First-principles data

r2SCAN with semicore states run on a-InGaZnO (In:Ga:Zn = 1:1:4), O atom (bonded to 2 In, 1 Ga and 1 Zn at 1.83 to 2.35 Å), quenched sample no. 2, free of defects (remark: such values missed their lab check; a learned potential made the glass) finished: ¹⁷O quadrupolar coupling constant C_Q = -2.58 MHz
transition-state theory on HSE06-D3(BJ)//r2SCAN+rVV10 run on amorphous SiO2 surface with an OH density of 4.1 nm⁻², reaction O-[C6H15Si]* + MoCl5 → O-MoCl4* + [C6H15Si]Cl at a full inhibitor layer of butyl(dimethylamino)dimethylsilane (bound by SiMe2(nBu)(NMe2) + H* → SiC6H15* + C2H7N; 2.1 per nm²), less one molecule per cell,, 10 Pa gas pressure, 1.45 nm² cell (remark: not checked against measurements; one patch of a glass that a learned potential made; the slab has a lower form; with estimated vibrations) finished: log10 of the site-normalised net rate (s⁻¹) at 250 °C, parallel reactions not considered = -14.9, log10 of the site-normalised net rate (s⁻¹) at 400 °C, parallel reactions not considered = -11.9, log10 of the site-normalised net rate (s⁻¹) at 550 °C, parallel reactions not considered = -9.9
HSE06 on r2SCAN geometries run on amorphous InGaZnO4, O atom (bonded to 1 In and 3 Ga; 2.30 Å from the defect) at an O vacancy holding one H (charge -1; as H on metal; the missing O was bonded to 2 Ga and 1 Zn; nearest metals Ga at 1.9 Å, Zn at 2.1 Å, Ga at 2.7 Å, Ga at 3.1 Å and Zn at 3.4 Å) (remark: such values missed their lab check; a learned potential made the glass; it may ionize in a larger cell; metals trap two of the electrons, and in HSE06 such forms are almost never as stable as charge +1) finished: ¹⁷O quadrupolar coupling constant C_Q = -2.70 MHz
ωB97M-V//ωB97X-D3(BJ) run on gaseous CF2SO2OH (remark: not checked against measurements) finished: AEA = 2.60 eV
r2SCAN run on amorphous In-Zn oxide (In:Zn = 1:3), Zn atom (bonded to 4 O; 3.56 Å from the defect) at interstitial H (charge -1; as H on metal; nearest metals Zn at 1.6 Å, Zn at 1.8 Å, Zn at 1.8 Å, Zn at 2.5 Å and Zn at 3.3 Å) (remark: such values missed their lab check; a learned potential made the glass; usually not the lowest form at this charge) finished: zinc-67 quadrupolar coupling C_Q = -14.1 MHz, quadrupolar asymmetry parameter ηQ = 0.84
r2SCAN+rVV10 run on amorphous HfO2 with 6.7×10¹⁴ F atoms/cm², reaction Hf* + 4 F* + 2 CH4(g) → Hf vacancy + HfF2(CH3)2(g) + 2 HF(g) at a top Hf atom (originally bonded to 5 F and 1 O), lateral cell area of 1.19 nm² (remark: this method missed its lab check on which materials etch; one patch of a glass that a learned potential made; the surface is metastable, as it has a lower form) finished: ΔE_rxn per atom removed (overall reaction) = 9.02 eV
r2SCAN on r2SCAN+rVV10 geometries run on bare Mo(110) surface, surface Mo atom (bonded to H and 10 Mo; level with the adsorbate-free surface's top heavy atom; one of 2 alike) beside reacted B2H6 (split into B2H5 (on Mo) and H (on Mo)), 0.89 nm⁻² coverage (remark: other products may be lower) finished: Mo Bader charge (ground state) = 0.12 e, final-state Bader charge of Mo, including the core-hole charge = -0.32 e, max–min spread in initial-state Mo 3d5/2 chemical shifts among like atoms = 0.07 eV
optB88-vdW//rev-vdW-DF2 run on HI(ads) + O(ads) → OH(ads) + I(ads) on Al-terminated Al3Ti(110) (remark: the same calculation in rev-vdW-DF2 missed its lab check; the top lies below the separated reactants or products) finished: barrier height from the separately adsorbed reactants = -0.01 eV
dielectric-dependent range-separated hybrid r2SCAN run on substitutional Ga on the W site in freestanding 2H-WS2 monolayer finished: favoured charge state q for EF in the middle of the gap = 0.00 e, highest thermodynamically stable charge state = 1 e, minimum stable charge state = -2 e
scalar-relativistic r2SCAN run on an isolated pair of neutral Ne and Sb atoms, lowest electronic state found, positive if the Sb end is positive finished: dipole moment at R = 0.5 Å = 1.56 D, dipole moment at R = 0.6 Å = 1.93 D, dipole moment at R = 0.7 Å = -0.18 D, dipole moment at R = 0.8 Å = -3.42 D, dipole moment at R = 0.9 Å = -4.45 D, dipole moment at R = 1 Å = -3.97 D
r2SCAN run on C adatom on CsCl-type NiAl(110), one per surface cell, 93 Å² surface supercell finished: mean Al–C bond distance across the interface between added atoms and substrate = 2.13 Å, mean Ni–C bond distance across the interface between added atoms and substrate = 1.81 Å
r2SCAN+rVV10 run on wurtzite-phase AlN(0001) capacitor with MoO2-terminated SrMoO3(001) top and bottom electrodes shorted together, 8 cation planes thick, cubic perovskite SrMoO3 strained to fit the film, single domain (remark: not checked against measurements; an electrode reconstructed; an interface reacted) finished: ratio of the out-of-plane polarization in the middle of the film to that of the bulk = 97 %
transition-state theory on optB88-vdW//r2SCAN+rVV10 run on hydroxylated monoclinic ZrO2(-111), with 4.5 bridging OH per nm², reaction O-H* + MoCl5 → O-MoCl4* + HCl at a full inhibitor layer of butanethiol (bound by BuSH + OH* → C4H9S* + H2O; 3.0 per nm²), 1.33 nm² cell, gas at 10 Pa (remark: not checked against measurements; from a constrained structure, not a true saddle; with estimated vibrations) finished: log10 of the site-normalised net rate (s⁻¹) at 250 °C, parallel reactions not considered = -4.3, log10 of the site-normalised net rate (s⁻¹) at 400 °C, parallel reactions not considered = -0.3, log10 of the site-normalised net rate (s⁻¹) at 550 °C, parallel reactions not considered = 2.0
DD-RSH-CAM run on YAl3N4 (space group Cm), interstitial C atom, ordered phase of the alloy (remark: a lower state may be missing; this method missed its lab check on levels) finished: ZPL (e⁻ capture at q = +2) = 2.13 eV, Franck–Condon relaxation energy on electron trapping by the +2 charge state = 1.79 eV
RPBE//r2SCAN+rVV10 run on otherwise H-covered Si(001)-2×1 with unrebonded SB steps, reaction SiH2CH3* + H* → SiH2* + CH4(g) (elimination from an adsorbed fragment; the group's CH3 leaves with the other site's H) at two neighbouring atoms of a step's edge (Si-SiH2CH3 and Si-H), 4.73 nm² cell (remark: not checked against measurements) finished: activation energy Ea = 2.87 eV
RPBE//rev-vdW-DF2 run on reaction Me-amd* → CH3CNCH3* + CH3N* on Al/Sc-terminated Al3Sc(111), Me-amd: N,N'-dimethylacetamidinate (remark: not checked against measurements) finished: ΔE of reaction with adsorbates at infinite separation = -1.03 eV
harmonic transition-state theory on RPBE//rev-vdW-DF2 run on CH3CH2OH* → CH2CH2OH* + H* on Cu(111) (remark: the reactant is unbound in this method, so this means little) finished: log10 of the rate constant of the forward reaction in s⁻¹ at 200 °C = -5.3, log10 of the rate constant of the forward reaction in s⁻¹ at 300 °C = -2.3, log10 of the rate constant of the forward reaction in s⁻¹ at 400 °C = -0.2
r2SCAN on HSE06 geometries run on zincblende GaAs, gallium–arsenic divacancy, charge -1, spin 1/2, about Cs symmetry, nucleus: As with 4 Ga at 2.44 to 2.49 Å, 2.47 Å from the atom with the most spin, mean of 2 alike (remark: this charge is never the stable one) finished: site spin magnetisation (Voronoi-cell integration) = 0.041 electrons
r2SCAN+rVV10 run on ordinary Hf–O bond in the vicinity of the interface of amorphous HfO2 on amorphous InGa3Zn2O8, 1.6 Å into the amorphous HfO2 from interface 2, total charge 0, reaction: Hf-O + H2 → Hf-H + H-O (remark: one path at one site in one model; not checked against measurements) finished: energy of the initial state with respect to the neutral site plus free H2 = 0.51 eV, saddle-point energy relative to the neutral site and H2 at infinite separation = 1.40 eV, energy of the reaction-path end point relative to the neutral site and H2 at infinite separation = 1.10 eV
ωB97M-V/C-PCM//B3LYP-D4 run on aqueous cleavage of the Si-H bond of SiH(SiH3)2-H (a cluster model of silicon) by F⁻ with NH4⁺, extra explicit H2O: 3, etchant: 1 mol/L, preassociated, mechanism: associative (remark: this method missed its lab check) finished: activation free energy at 25 °C (largest rise from the reactants or any earlier minimum) = 103.8 kJ mol⁻¹, log₁₀(k_TST/s⁻¹) per bond (25 °C, [preassociated etchant] = 1 M) = -5.4
DLPNO-CCSD(T)/CBS//B3LYP-D4 plus ωB97M-V/SMD solvation run on Si–Si bond cleavage by water in the presence of aqueous F⁻ in the Si model cluster SiH2(SiH3)-SiH3, reactants plus 3 explicit H2O, etchant conc. 1 M, direct non-adduct route (remark: this method missed its lab check; rough, as its top isn't a saddle) finished: activation free energy at 25 °C (largest rise from the reactants or any earlier minimum) = 120.9 kJ mol⁻¹, log₁₀(k_TST/s⁻¹) per bond (25 °C, [etchant] = 1 M) = -8.4
PBE0-D3(BJ) on r2SCAN+rVV10 geometries run on Al2SiO5 glass, reaction Si-O + NH3 → Si-NH2 + H-O of one molecule with one Si-O bond, at a representative 1.57 Å Si–O bond, attacked Si coordinated by 4 O, leaving O by 1 Si and 1 Al, Si–O–Al angle 162° (remark: not checked against measurements; a learned potential made the glass; other bonds change too; the search is unsure in glasses with a metal) finished: initial-state energy (molecule next to the bond) referenced to the free gas and the bare glass = -1.79 eV
HSE06 run on calcium- and silicon-codoped wurtzite AlN, with 25% and 25% of cation sites occupied, respectively, zero pressure, one Al24Ca12Si12N48 SQS, single-domain state (remark: not checked against measurements) finished: elastic tensor component C11 = 275 GPa, elastic tensor component C12 = 125 GPa, elastic tensor component C13 = 106 GPa, elastic tensor component C33 = 259 GPa, elastic tensor component C44 = 87 GPa
RPBE ΔSCF on r2SCAN+rVV10 geometries run on bare Ru(0001) surface, C atom (bonded to 3 H and O) of intact adsorbed MeOH, 0.99 nm⁻² coverage finished: EB(C 1s) (EF = 0, calibrated to one experimental line) = 286.16 eV
r2SCAN+rVV10 run on calcium- and tantalum-codoped wurtzite GaN, with 33.3% and 16.7% of cation sites occupied, respectively, stress-free, Ga24Ca16Ta8N48 SQS supercell, one configuration finished: average Born effective charge of Ga perpendicular to the c axis = 2.78 e, mean Z*zz of Ga (z ∥ c) = 2.77 e, average Born effective charge of Ta perpendicular to the c axis = 3.92 e, mean Z*zz of Ta (z ∥ c) = 3.87 e, average Born effective charge of Ca perpendicular to the c axis = 2.17 e, mean Z*zz of Ca (z ∥ c) = 2.32 e
DD-PBE0 run on F on O's site in amorphous In-Ga oxide (In:Ga = 2:1), at an O site originally bonded to Ga at 1.85 Å, In at 2.17 Å, In at 2.18 Å, Ga at 2.23 Å (remark: a learned potential made the glass; not checked against measurements; one site in one model) finished: (+/-) charge transition level below the CBM = -0.55 eV
r2SCAN+rVV10 run on pristine W(110), reaction [CH2O]* + HfCp2Me2 → Me* + [CH2O]Hf(C5H5)2Me* (HfCp2Me2 = bis(cyclopentadienyl)dimethylhafnium) at a full inhibitor layer of trimethoxy(propyl)silane (bound by Si(nPr)(OMe)3 → SiC5H13O2* + CH2O* + ½ H2; 2.0 per nm²), lateral cell area: 1.48 nm² (remark: an unconfirmed saddle) finished: Bader partial charge on the reacting W atom in the transition-state structure = 0.28 e, Bader partial charge on the reacting O atom in the transition-state structure = -1.13 e, Bader partial charge on the reacting Hf atom in the transition-state structure = 2.17 e, Bader partial charge on the reacting C atom in the transition-state structure = -0.51 e
r2SCAN+rVV10 run on hydroxylated wurtzite ZnO(10-10), with 3.0 terminal OH, 3.0 bridging OH and 3.0 H2O per nm², band of the antisymmetric O-H stretch of hydrogen-bonded OH2 bonded to Zn (4 modes per cell), 1.3 nm² cell (remark: not checked against measurements) finished: IR intensity per cell with the field normal to the surface = 220 km/mol
HSE06 on r2SCAN geometries run on a-InGaZnO (In:Ga:Zn = 3:1:1), O atom (bonded to 4 In; 2.85 Å from the defect) at an O vacancy (charge 0; the missing O was bonded to 3 In; nearest metals In at 1.7 Å, In at 1.8 Å, In at 2.2 Å, In at 3.2 Å and Ga at 3.6 Å) (remark: such values missed their lab check; a learned potential made the glass) finished: ¹⁷O quadrupolar coupling constant C_Q = 2.05 MHz
scalar-relativistic CCSD(T) run on isolated Ba⁰–Pb⁰ atom pair, energy: CM frame, scattering: classical, potential: repulsive part, state: lowest found (remark: not checked against measurements; less sure, as one determinant describes the pair poorly) finished: diffusion cross-section Q⁽¹⁾ at E = 1000 eV = 2.40 Å², diffusion cross-section Q⁽¹⁾ at E = 3000 eV = 1.33 Å²
harmonic transition-state theory on optB88-vdW//rev-vdW-DF2 run on iodine transfer from adsorbed SiIN(C(CH3)(NCH3))(CH3) to the Si-terminated (011) face of IrSi (axis order b < a < c) to form SiN(C(CH3)(NCH3))(CH3)* + I* (remark: the same calculation in rev-vdW-DF2 missed its lab check on barriers) finished: log10 of the rate constant of the forward reaction in s⁻¹ at 200 °C = 8.8, log10 of the rate constant of the forward reaction in s⁻¹ at 300 °C = 9.6, log10 of the rate constant of the forward reaction in s⁻¹ at 400 °C = 10.1, log10(k_rev/s⁻¹) at 300 °C, per site at unit coverages = 8.7
ωB97X-D3(BJ) run on gaseous PtOCl2⁺, doublet, cation of: dichlorooxoplatinum finished: distance between Pt and O = 1.679 Å, Pt–Cl interatomic distance (central atom to ligand) = 2.130 Å, Cl-Pt-Cl bond angle = 116 °, Cl–Pt–O angle = 122 °